- Ni₂Au₃CuSn₆ (space group P3̄1m), Au-site Zn (ZnAu) (next to 2 Ni and 6 Sn), on 1 of 9 sublattice sites: r2SCAN+SOC density of states within about 0.4 eV of the Fermi level 0.379 states/eV per atom
- PtCo₈ (space group I4/mmm): LDA density of states within about 0.4 eV of the Fermi level 1.264 states/eV per atom, spin polarisation near the Fermi level -41.17 %, largest spin moment on one atom 1.572 μB
- Y₅SnSe₄ (space group I4/m), Se-site Te (TeSe), on 1 of 12 sublattice sites: GGA-PBEsol density of states within about 0.4 eV of the Fermi level 0.411 states/eV per atom
- Yb₂SnGe₂ (space group P4/mbm), Ge-site Al (AlGe), on 1 of 12 sublattice sites: HSE (remark: doubtful) density of states within about 0.4 eV of the Fermi level 0.356 states/eV per atom
- Y₄Ir₄Ga (space group C2/m), neutral Ir-site vacancy (VIr) (10-fold site), simulation box of 27 atoms: LDA density of states within about 0.4 eV of the Fermi level 0.601 states/eV per atom
- Sr₂Pd₄PSb₃ (space group P4̄m2), Sb-site Bi (BiSb) (4-fold site), on 1 of 12 sublattice sites: HISS density of states within about 0.4 eV of the Fermi level 0.382 states/eV per atom
- Sc₂PAs (space group P4/mmm), As-site Se (SeAs), on 1 of 8 sublattice sites: r2SCAN+rVV10 density of states within about 0.4 eV of the Fermi level 0.137 states/eV per atom
- Ba₂Pd₄AuSn₃ (space group P4̄m2), Sn-site Si (SiSn) (5-fold site), x_Si = 8.33%: HSE density of states within about 0.4 eV of the Fermi level 0.417 states/eV per atom
- RuPd₃Si₃Ge (space group Pm): HSE density of states within about 0.4 eV of the Fermi level 0.191 states/eV per atom
- Ni₄AlGe (space group Pmc2₁), Al-site In (InAl), on 1 of 4 sublattice sites: r²SCAN density of states within about 0.4 eV of the Fermi level 0.527 states/eV per atom
- YScAsSe (space group R3m), neutral Y vacancy, 52-atom cell: optB86b-vdW density of states within about 0.4 eV of the Fermi level 0.421 states/eV per atom
- ZrTaW₁₄ (space group Cmmm), neutral W-site vacancy (VW) (site 6 of 6), simulation box of 32 atoms: BEEF-vdW density of states within about 0.4 eV of the Fermi level 0.521 states/eV per atom